NaMg2AlSe4 (I-42m), (100) surface, 6.3 Å film
functional: HSE06
computed band gap: 2.5 eV

Mn5FeCo4(110) surface (P4/mmm), film 4.0 angstroms in thickness
functional: r2SCAN
computed band gap: 0.0 eV

Sc6AlN7(001) surface (C2/m), film 13.8 angstroms in thickness
functional: HSE06
computed band gap: 1.5 eV

SrY2F8 (C2), (001) surface, 10.3 Å film
functional: HSE06
computed band gap: 8.6 eV